DFT results

caesium chloride [F-43m, cubic] | DFT (r2SCAN) | calculated electronic band gap 4.93 eV [experiment: CsCl (Pm-3m): band gap = 8.3 eV]